Calculated properties

Task: estimate the r2SCAN result for Sn₃PbGe₄Si₄ (Cm, monoclinic).
Answer: density 5.167 g/cm³, mean distance to the nearest neighbour 2.473 Å, lattice constant a 13.82 Å, lattice constant b 4.179 Å, lattice constant c 11.89 Å and β of the conventional cell 115.3 °

Q: What does rSCAN give for a 2D sheet of TaTe₂ (P6₃/mmc, hexagonal) (1-layer slab) (remark: doubtful: it includes the strain energy of another functional's geometry)?
A: The formation energy is -0.38 eV per atom.

Task: estimate the HSE06@PBE result for a 2D sheet of Sb₂Se₃ (Pnma, orthorhombic) (2-layer slab).
Answer: electron affinity 4.04 eV
In the lab, Sb2Se3 (Pnma) shows an electron affinity of 4.15 eV.

Task: estimate the r2SCAN result for Sb incorporated on the Co sublattice in CoSe (P3̄m1, trigonal) (substituted fraction x = 1/18).
Answer: density of states within about 0.4 eV of the Fermi level 0.450 states/eV per atom, spin polarisation near the Fermi level 27.33 % and largest spin moment on one atom 1.491 μB

Task: estimate the HSE06 result for the (112̄0) ordered AlP₀.₇₅As₀.₂₅ surface (R3m, rhombohedral) (5.9 Å thick film).
Answer: ionization potential 5.97 eV

Q: What does HSE06@PBE give for the (100) PbBr₂ surface (P4₂/mnm, tetragonal) (10.6 Å thick film) (remark: doubtful: the step to a band edge, which was taken from another method's bands, may not hold here)?
A: The calculated smallest direct gap is 3.494 eV.
When bulk PbBr2 (Pnma) is measured, the band gap is 4.23 eV (from exciton spectrum).

Task: estimate the PBE result for B2 CoFe.
Answer: net magnetic moment 2.27 μB per atom
Experiment gives it a saturation moment per atom of 2.5 μB (0 K).

Q: What does MACE-MPA-0 (machine-learned potential) give for As incorporated on the Si sublattice in Pd₆GeSi₂ (P31m, trigonal) (substituted fraction x = 1/6)?
A: The substitution energy is 0.65 eV.

Task: estimate the PBE result for FeTi2S4 (C2/m).
Answer: formation energy -1.20 eV per atom

Q: What does PBE+rVV10L give for the (110) zinc-blende Si₀.₅Ge₀.₅ surface (F4̄3m, cubic) (film thickness: 15.8 Å, termination: H)?
A: The ionization potential is 4.48 eV.

Task: estimate the PBE result for the (110) PdAu surface (P4/nmm, tetragonal) (6.1 Å thick film).
Answer: density of states within about 0.2 eV of the Fermi level 1.103 states/eV per atom

Task: estimate the r2SCAN result for a neutral Cr-on-Nb antisite (site 2 of 2) in CrNb3S6 (P6322) (40-atom cell, from the pure elements) (remark: doubtful: it includes the strain energy of another functional's geometry).
Answer: formation energy 2.15 eV

Q: What does LDA give for the (010) Ta₃CN₂ surface (Amm2, orthorhombic) (9.2 Å thick film)?
A: The density of states within about 0.2 eV of the Fermi level is 0.510 states/eV per atom.

Q: What does HSE06@PBE give for the (001) surface of RbBSe3 (P21/c) (11.9 Å film)?
A: The ionization potential is 5.30 eV.

Task: estimate the PBE result for C incorporated on the N sublattice in cubic Hf₃N₄ (substituted fraction x = 1/16).
Answer: substitution energy 3.18 eV

Q: What does PBE give for the (111) C surface (Fd3̄m, cubic) (film thickness: 22.6 Å, termination: H)?
A: The calculated band gap is 2.55 eV.
Measurements on bulk C (diamond, Fd-3m) find a band gap of 5.4 eV (300 K).